Calculated properties

[r²SCAN] Sc3RhAl3Si2 (P-62m, hexagonal), (10-10) slab, 11.4 Å thick layer: N(E) within ~0.2 eV of EF = 0.399 states/eV per atom
[r²SCAN] La4YAu5 (P4/mmm, tetragonal), (101) slab, 14.4 Å thick layer: mean distance to the closest neighbouring atom = 3.077 Å, slab thickness d between the centres of the outermost atoms = 13.61 Å, shortest interatomic distance = 2.970 Å
[r²SCAN] Ba3In2As4 (C2/m, monoclinic): mean atomic volume = 32.0 A^3/atom
[r²SCAN] OsSbTe (P2_1/c, monoclinic), (010) slab, 9.8 Å thick layer: workfunction = 4.60 eV
[PET-MAD-S 1.6 (machine-learned potential)] Ta2NbWC3 (R3m, rhombohedral): bulk modulus B = 263 GPa
[HSE] SiS2 (Pna2_1, orthorhombic), (100) slab, 11.7 Å thick layer: surface energy = 0.67 J/m2
[r²SCAN] HfTiN (P3m1, trigonal), O_N defect, substitution level 1/9: substitution energy = -1.61 eV
[r²SCAN] CoNi5 (P4/mmm, tetragonal), (101) slab, 9.5 Å thick layer: N(E) within ~0.2 eV of EF = 0.963 states/eV per atom, spin polarisation of the electronic states near the Fermi level = -69.63 %, largest atomic spin magnetic moment = 2.051 μ_B
[rev-vdW-DF2] TiRu4Al3 (I4/mmm, tetragonal): N(E) within ~0.4 eV of EF = 0.686 states/eV per atom
[HSE03] TiRu3O8 (P2/m, monoclinic), V_Ti⁰ defect, supercell size: 48 atoms: N(E) within ~0.4 eV of EF = 0.374 states/eV per atom
[HSE] KCd2F5 (Immm, orthorhombic), Br_F defect (3-fold site), substitution level 1/20: substitution energy = 2.80 eV
[HSE] Sr2Pd (I4/mmm): N(E) within ~0.4 eV of EF = 0.518 states/eV per atom
[GGA-PBEsol] KMnSb (P4/nmm, tetragonal), (100) slab, 6.8 Å thick layer (remark: not the ground state): theoretical electronic band gap = 0.00 eV
[r²SCAN] InCrS3, V_In⁰ defect in a sheet, supercell size: 20 atoms (remark: doubtful): net magnetic moment of the simulation cell (spin only) = 9 μ_B, largest atomic spin magnetic moment = 2.903 μ_B
[r²SCAN] B3 ZnO, Ni_Zn defect, substitution level 1/27 (remark: doubtful: the run may have ended in a false, metastable or unconverged electronic or spin state): average bond length at the dopant site (4 nearest neighbors) = 1.946 Å
[DFT-LDA] TaRh2 (Cmmm, orthorhombic), (010) slab, 17.9 Å thick layer (remark: doubtful: it includes the strain energy of another functional's geometry): surface energy = 3.09 J/m2